[PBE+D3(BJ)] W2O3S3 (space group Cmm2), uniaxial strain ∥ [010]: +1%, transverse dimensions constant: energy difference ΔE with respect to the unstrained lattice = 1.083 meV/atom, applied uniaxial stress (σ > 0 for tension) = 1.574 GPa
[GFN1-xTB (tight binding)] PbSi3C4 (space group Amm2), Pm order: volume = 12.5 A^3/atom